According to r2SCAN meta-GGA, wurtzite-derived orthorhombic zinc tin nitride in Pna21 has a dE_g/dP of 16.9 meV/GPa, a computed slope of Eg versus the natural logarithm of volume of -2.56 eV, a computed hydrostatic deformation potential of the lowest direct gap (dE/d ln V) of -2.56 eV and an inverse volume compressibility of 151 GPa.